PET-OMat-S (machine-learned potential) run on Pb3MgSnS5 (space group R3m, No. 160) finished: shear modulus (VRH average) = 27.05 GPa, Hill-averaged Young's modulus = 69.70 GPa, elastic stiffness c11 = 80.95 GPa, elastic stiffness c12 = 35.03 GPa, elastic stiffness c13 = 43.43 GPa, elastic stiffness c33 = 91.43 GPa
GFN1-xTB (tight binding) run on CTiV (space group P-3m1, No. 164), (2+2) SL finished: shear modulus (VRH average) = 77.77 GPa, Hill-averaged Young's modulus = 201.0 GPa, elastic stiffness c11 = 291.4 GPa, elastic stiffness c12 = 105.9 GPa, elastic stiffness c13 = 99.57 GPa, elastic stiffness c33 = 263.1 GPa